First-principles data

LDA gives wurtzite-structure AlN containing 8.33 at.% zinc and 8.33 at.% silicon relative to total cations ((0001)-oriented film at -3% biaxial strain, single Al40Zn4Si4N48 special quasirandom structure) (remark: not checked against measurements) a √(C33^D/ρ) of 11.18 km s⁻¹.